Within HSE12s, the point defect Y_La (9-fold site) in lanthanum platinum germanide La2Pt2Ge3 in P21/m (site fraction 1/8) is found to have a density of electronic states g(E) within roughly 0.4 eV on either side of the Fermi level of 0.305 states/eV per atom.
The point defect Ta_V in V-Ir-Rh compound VIr6Rh in P4/mmm (site fraction 1/4) was studied in r2SCAN+SOC, where its density of electronic states g(E) within roughly 0.4 eV on either side of the Fermi level equals 0.878 states/eV per atom.
Within DD-r2SCANH, the point defect P_S in RbSO4F in P-1 (25% P-doped) (remark: doubtful) is found to have a calculated width of the largest electronic gap close to EF of 5.244 eV.
The (11-20) surface of KRhF6 in R-3m (7.5 Å film) was studied in BLYP, where its density of electronic states g(E) within roughly 0.2 eV on either side of the Fermi level equals 0.874 states/eV per atom, its spin polarisation in the vicinity of the Fermi level equals -99.99 % and its largest on-site spin moment equals 1.121 μB.
CsICl6 in R-3m was studied in HSE06, where its calculated width of the largest electronic gap close to EF equals 3.063 eV and its calculated energy gap between occupied and unoccupied states equals 3.063 eV.
Within vdW-DF-cx, the point defect P_O (2-fold site) in LiKSO4 in P63 (site fraction 1/24) (remark: doubtful: it includes the strain energy of another functional's geometry) is found to have a ΔE_sub of 5.90 eV.
Within HSE06, the point defect V_Sr[0] in strontium iron aluminum oxide Sr2FeAlO6 in P4/mmm (supercell size: 40 atoms) is found to have a density of electronic states g(E) within roughly 0.4 eV on either side of the Fermi level of 0.188 states/eV per atom, a spin polarisation in the vicinity of the Fermi level of -70.92 % and a largest on-site spin moment of 3.091 μB.
The point defect Li_i[0] in GeS2O8 in C2/m (supercell size: 33 atoms) was studied in DD-RSH-CAM (remark: doubtful), where its calculated width of the largest electronic gap close to EF equals 3.708 eV.
CoAu2Zn5 in I4/mmm was studied in HSE06, where its density of electronic states g(E) within roughly 0.2 eV on either side of the Fermi level equals 0.256 states/eV per atom.
Within SevenNet-l3i5 (machine-learned potential), the point defect V_Si[0] in titanium silicide Ti3Si in Pm-3n (silicon-rich, 32 atoms/cell) is found to have a formation energy E_f of 3.96 eV.
Within r2SCAN+SOC, the (110) surface of Nb-Cu-Al compound NbCuAl in I4mm (8.1 Å thick layer) is found to have a surface formation energy of 1.96 J/m^2.
Within optB88-vdW, the point defect V_Se[0] (site 3 of 5) in beryllium zinc selenide Be2Zn3Se5 in R3m (40-atom supercell, referenced to the pure elements) (remark: doubtful: it includes the strain energy of another functional's geometry) is found to have a formation energy E_f of 3.14 eV.